r²SCAN run on Ta3Ni20B6 (Fm-3m), dilute O solute on B's site finished: heat of solution at saturation = 4.10 eV, change of volume = 2.9 Å³ per solute atom
r²SCAN run on Gd0.5La1.5Sn2O7 (Fd-3m, No. 227), random mixed crystal finished: formation energy = -2.81 eV/atom
r²SCAN+rVV10 with HSE06 band edges run on orthorhombic Sr3P4 (Fdd2, No. 43), V_Sr, site 16b at 0.0 0.17 0.5, in the growth that favours it most finished: formation energy with Fermi level in mid gap = 2.12 eV
r²SCAN run on orthorhombic CrCoSi (Pnma, No. 62), (101) surface, terminated by CrSi over Cr finished: work function = 4.26 eV
r²SCAN run on Sc2InS (R-3m), neutral Sc vacancy, Sc-rich finished: formation energy = 2.25 eV
r²SCAN+rVV10 run on rhombohedral BaSrCuSi (R3m, No. 160) finished: formation energy = -0.33 eV/atom
r²SCAN+U+rVV10 run on Cs3TiCl6 (C2/c), (111) surface, ending in Cs over Cs and Cl finished: filled surface states above valence top = 0.13 eV, tensile surface stress averaged over directions = 0.1 N/m
r²SCAN with HSE06 band edges run on tetragonal Li5TlO4 (P4_2/nmc, No. 137), F_O, site 8g at 0.25 0.13 0.91, in the growth that favours it most (remark: further charges may be stable) finished: formation energy with Fermi level at valence band top (charge +1) = -1.34 eV
r²SCAN run on orthorhombic SrAlB3O7 (Cmme, No. 67), (110) surface, terminated by half a plane of BO over O, from the bulk band edges finished: electron affinity = 1.66 eV
HSE run on hexagonal Ge3Sb2O9 (P6_3/m, No. 176), Cl_O, site 12i at 0.1 0.43 0.1 finished: transition level above valence band (+1/-1) = 2.44 eV, transition level below conduction band (+1/-1) = 2.04 eV
r²SCAN run on L10 NiCu (P4/mmm, No. 123), dilute Ta impurity (remark: it replaces Cu) finished: heat of solution at saturation = -0.16 eV, change of volume = 6.0 Å³ per solute atom
r²SCAN run on wurtzite-stannite Cu2HgGeS4 (Pmn21), (010) surface, ending in 2 S over 2 Cu finished: tensile surface stress averaged over directions = 0.0 N/m
r²SCAN run on orthorhombic SrHg2 (Imma, No. 74), (011) surface, terminated by Hg over Sr finished: work function = 2.90 eV
r²SCAN with HSE06 band edges run on cubic Pb2SmAl3O8 (Pn-3m, No. 224), V_O, site 8e at 0.14 0.14 0.14 (remark: The perfect crystal gains by a distortion that a defect or a carrier set off in another calculation, so it is probably unstable at 0 K, and these numbers are for the undistorted form) finished: emission width at 300 K (electron capture at charge +2) = 0.59 eV
r²SCAN with HSE06 band edges run on beta-Ga2O3 (C2/m, No. 12), V_Ga, site 4i at 0.09 0 0.29 (remark: further charges may be stable) finished: transition level above valence band (-2/-3) = 2.02 eV, transition level below conduction band (-2/-3) = 2.16 eV
HSE run on HfO2 (Pca21), Si on Hf's site next to Zr on Hf's site (remark: shallow levels aren't counted) finished: highest stable charge = 1 e, lowest stable charge = -2 e
HSE run on alpha-Al2O3 (R-3c), Zr on Al's site next to interstitial H finished: metastable transition level above valence band (+2/+1) = 5.41 eV, metastable transition level below conduction band (+2/+1) = 2.70 eV, metastable transition level above valence band (+1/0) = 3.11 eV, metastable transition level below conduction band (+1/0) = 5.00 eV
r²SCAN+rVV10 with HSE06 band edges run on orthorhombic Ba2YGaTe5 (Cmc2_1, No. 36), Mg_Ga (remark: further charges may be stable) finished: transition level above valence band (+1/-1) = 0.07 eV, transition level below conduction band (+1/-1) = 1.01 eV
r²SCAN run on cubic CuTe2 (Pa-3, No. 205), (210) surface, terminated by 1.5 Te (out of 2 Te) over Cu and, on the other side, terminated by 0.5 Te (out of 2 Te) over Cu, 2 Te and Cu finished: mean surface energy = 0.28 J/m², mean tensile surface stress averaged over directions = 0.6 N/m
r²SCAN run on rhombohedral ZnGeAs2 (R3m, No. 160), (01-12) surface, terminated by half a plane of Zn over 2 As and, on the other side, terminated by half a plane of Zn over Ge finished: mean surface energy = 0.70 J/m², mean tensile surface stress averaged over directions = 1.1 N/m
r²SCAN+rVV10 run on monoclinic CrSbS4 (C2/m, No. 12) finished: energy above hull = 19 meV/atom, cohesive energy = 3.72 eV/atom, density = 3.97 g/cm³, formation energy with spin-orbit coupling = -0.570 eV/atom
r²SCAN run on YMg11Pd (C2/m), (021) surface, ending in YMg4 over Mg and, on the other side, ending in Mg over Mg and Mg3Pd finished: mean surface energy = 0.85 J/m², mean tensile surface stress averaged over directions = 0.7 N/m
HSE run on tetragonal Cu2GaBS4 (I-4, No. 82), Mg_Cu, site 2c at 0 0.5 0.25 finished: transition level above valence band (+1/-1) = 2.38 eV, transition level below conduction band (+1/-1) = 0.70 eV
r²SCAN with HSE06 band edges run on Bi3NbO7 (P-1), Bi vacancy, site 2i at 0.27 0.54 0.87, in the growth that favours it most (remark: By its imaginary polar vibration the perfect crystal would distort at 0 K, and these numbers are for the undistorted form) finished: formation energy with Fermi level in mid gap = 0.38 eV
r²SCAN run on Heusler Ru2MnSn, (111) surface, terminated by half a plane of Mn over Ru finished: surface energy = 2.39 J/m2
HSE run on zinc blende ZnSe (F-43m, No. 216), diffusion of interstitial B, 3+ charge state finished: migration barrier (in all three dimensions) = 1.23 eV
r²SCAN with HSE06 band edges run on rhombohedral Mg3V2O8 (R-3m, No. 166), Mo_V finished: unpaired electrons (charge +1) = 0.00, unpaired electrons (charge 0) = 1
HSE run on zinc blende GaAs (F-43m, No. 216), H_i-Be_Ga finished: net spin moment (charge 0) = 0 μB
r²SCAN+U+rVV10 run on tetragonal Cs3CoCl5 (I4/mcm, No. 140), (110) surface, terminated by half a plane of Cs2Cl2 over Cs finished: filled surface states above valence top = 0.28 eV, tensile surface stress averaged over directions = -0.1 N/m
HSE run on rhombohedral Zn2InSbO6 (R3, No. 146), (11-20) surface, terminated by O over 2 O, from the bulk band edges finished: ionization energy = 8.42 eV
r²SCAN with HSE06 band edges run on CsSbF4 (Pbam), F vacancy, site 4g at 0.11 0.72 0, in the growth that favours it most finished: formation energy with Fermi level in mid gap = 0.64 eV
r²SCAN run on MnFe3Si8 (P4/mmm), (100) surface, ending in MnFe3 over 8 Si and, on the other side, ending in 8 Si over MnFe3 finished: mean surface energy = 2.24 J/m², mean tensile surface stress averaged over directions = 1.0 N/m